DFT results

Crystal & Space group & System & Theory & Remark & Enthalpy relative to the P3221 structure [meV/atom] \\
\hline
Se & P3_121, no. 152 & 1 GPa & PET-OMAD-S (machine-learned potential) & doubtful: it includes the strain energy of another functional's geometry & 0.250 \\